formula  case  theory  remark  Ga 1s binding energy shift without final-state effects, relative to the Ga average in the defect-free film [eV]  ΔE_B(Ga 1s, initial state) with respect to the same site in the defect-free cell [eV]
amorphous mixed oxide of indium, gallium and zinc in the atomic proportions 1:4:1  Ga atom (bonded to 4 O; 3.51 Å from the defect) at an O vacancy (charge 0; the missing O was bonded to 3 Ga; nearest metals Ga at 1.5 Å, Ga at 1.7 Å, Ga at 2.5 Å, Ga at 3.3 Å and Ga at 3.5 Å)  r2SCAN  not checked against measurements; a learned potential made the glass; with the core hole its sign may differ  -0.21  -0.06
amorphous mixed oxide of indium, gallium and zinc in the atomic proportions 1:2:1  Ga atom (bonded to 6 O; 3.81 Å from the defect) at an O vacancy with one H 2.4 Å away (charge -1; as H on metal; the missing O was bonded to 3 Ga; the metals nearest to the vacant site are Ga at 1.4 Å, Zn at 2.0 Å, Ga at 2.3 Å, Zn at 3.0 Å and Ga at 3.2 Å)  r2SCAN  not checked against measurements; a learned potential made the glass; metals trap two of the electrons, and in HSE06 such forms are almost never as stable as charge +1; without the cell's charged background, about 0.2 eV higher per unit of positive charge; with the core hole its sign may differ  0.26  -0.01
amorphous Ga-Zn oxide (Ga:Zn = 2:1)  Ga atom (neighbours O at 1.81, 1.82, 1.89 and 2.05 Å; nearest metal Zn at 2.81 Å; 2.94 Å from the defect) at an O vacancy (charge +2; the missing O was bonded to 2 Ga and 1 Zn; nearest metals Zn at 2.4 Å, Ga at 2.5 Å, Ga at 2.8 Å, Ga at 2.9 Å and Zn at 3.3 Å)  r2SCAN  not checked against measurements; a learned potential made the glass; without the cell's charged background, about 0.2 eV higher per unit of positive charge; with the core hole its sign may differ  0.55  0.62
Ga-Zn-O in the amorphous phase (Ga:Zn at. ratio 5:1)  Ga atom (with a share of the trapped electrons; neighbours O at 1.84, 1.86 and 1.89 Å; nearest metal Ga at 2.83 Å; 1.71 Å from the defect) at an O vacancy (charge 0; the missing O was bonded to 2 Ga and 1 Zn; nearest metals Zn at 1.6 Å, Ga at 1.7 Å, Ga at 1.7 Å, Ga at 3.2 Å and Ga at 3.7 Å)  r2SCAN  not checked against measurements; a learned potential made the glass; with the core hole its sign may differ  0.43  0.37
amorphous In-Ga-Zn oxide (In:Ga:Zn = 1:3:6)  Ga atom (with a share of the trapped electrons; neighbours O at 1.86, 1.87 and 1.94 Å; nearest metal Ga at 2.47 Å; 3.95 Å from the defect) at interstitial H (charge -1; as a hydroxyl; nearest metals Zn at 2.4 Å, In at 2.6 Å, Ga at 2.6 Å, Ga at 2.6 Å and Zn at 2.7 Å)  r2SCAN  not checked against measurements; a learned potential made the glass; metals trap two of the electrons, and in HSE06 such forms are almost never as stable as charge +1; without the cell's charged background, about 0.2 eV higher per unit of positive charge; with the core hole its sign may differ  -0.42  -0.16